- MgO, C_O: DFT-r2SCAN (remark: the spin is unsure) m_loc(C), q = 0, PAW-sphere projection 0.78 Bohr magnetons, m_loc(C), q = -1, PAW-sphere projection 0.37 Bohr magnetons
- polar orthorhombic HfO2 (Pca2_1), C_i: DFT-r2SCAN (remark: the spin is unsure; a lower state may be missing) m_loc(C), q = +1, PAW-sphere projection 0.32 Bohr magnetons, m_loc(C), q = -1, PAW-sphere projection 0.37 Bohr magnetons
- Al7InN8 (Cm), C_i, atomically ordered alloy: DFT-r2SCAN (remark: the spin is unsure; a lower state may be missing) m_loc(C), q = +1, PAW-sphere projection 0.14 Bohr magnetons, m_loc(C), q = 0, PAW-sphere projection 0.39 Bohr magnetons, m_loc(C), q = -1, PAW-sphere projection 0.13 Bohr magnetons
- α-Al2O3, C_Al: DFT-r2SCAN (remark: this charge state isn't settled) m_loc(C), q = 0, PAW-sphere projection 0.51 Bohr magnetons, m_loc(C), q = -2, PAW-sphere projection 0.18 Bohr magnetons, m_loc(C), q = -4, PAW-sphere projection 0.33 Bohr magnetons